First-principles data

MACE-MPA-0 (machine-learned potential) predicts that the (10-10) surface plane of hexagonal tungsten mononitride in P6_3mc (thickness t = 10.0 Å) has a surface energy per unit area of 1.82 J/m2. PW91 predicts that the (110) surface plane of B1 lanthanum monophosphide (thickness t = 12.7 Å) (remark: doubtful: it includes the strain energy of another functional's geometry) has a surface energy per unit area of 1.17 J/m2. PW91 predicts that the (11-20) surface plane of rhombohedral SSn2Te in R-3m (thickness t = 4.3 Å) has a VBM depth below vacuum of 4.80 eV. r2SCAN predicts that the (010) surface of Nb2AsP in Imm2 (11.9 Å film) has a ⟨d_NN⟩ of 2.530 Å, a z_max − z_min of the slab's atomic positions of 10.42 Å and a separation of the closest pair of atoms of 2.467 Å.